| compound | space group | functional | result |
|---|---|---|---|
| SrZnIn<sub>2</sub> | #63 | r2SCAN | field gradient Vzz (Sr) 1.85 ×10²¹ V/m²; field gradient's asymmetry (Sr) 0.60; quadrupole coupling size (Sr) 13.7 MHz; highest NQR line (Sr) 2.21 MHz; field gradient Vzz (Zn) -1.19 ×10²¹ V/m²; field gradient's asymmetry (Zn) 0.58 |
| Na2CoP2O7 | P42/mnm | r2SCAN+U | field gradient Vzz (Co) 3.39 ×10²¹ V/m²; field gradient's asymmetry (Co) 0.00; quadrupole coupling size (Co) 34.4 MHz; highest NQR line (Co) 7.37 MHz; field gradient Vzz (P) 6.35 ×10²¹ V/m²; field gradient's asymmetry (P) 0.29 |
| Sc<sub>4</sub>CNS<sub>2</sub> | #10 | r2SCAN | field gradient Vzz (C) 0.20 ×10²¹ V/m²; field gradient's asymmetry (C) 0.33; field gradient Vzz (N) -0.27 ×10²¹ V/m²; field gradient's asymmetry (N) 0.62; quadrupole coupling size (N) 0.132 MHz; highest NQR line (N) 0.119 MHz |
| Au3SnSb | P21/m | r2SCAN+rVV10 | field gradient Vzz (Sn) -7.16 ×10²¹ V/m²; field gradient's asymmetry (Sn) 0.85; field gradient Vzz (Sb) -17.8 ×10²¹ V/m²; field gradient's asymmetry (Sb) 0.81; quadrupole coupling size (Sb) 234 MHz; highest NQR line (Sb) 63.7 MHz |